2-atom Re cluster on the bare α-Al2O3(0001) surface, without surface reaction / PBEsol (remark: the same calculation in r2SCAN+rVV10 missed its lab check; the flat form isn't level) / energy of the heaped or upright form less the flat-lying form: 0.77 eV
Co_4/ML-MoSe2 (ML = monolayer), without surface reaction / PBEsol (remark: the same calculation in r2SCAN+rVV10 missed its lab check; rests on an intact structure that is metastable against reacting with the surface) / energy of the heaped or upright form less the flat-lying form: -1.50 eV
Cu5 cluster adsorbed on clean MgO(100), without surface reaction / PBEsol (remark: the same calculation in r2SCAN+rVV10 missed its lab check; the flat form isn't level) / energy of the heaped or upright form less the flat-lying form: -0.65 eV
a 6-atom Pt cluster on Mo(110), unreacted with the surface / r2SCAN+rVV10 (remark: this method missed its lab check) / energy of the heaped or upright form less the flat-lying form: 2.49 eV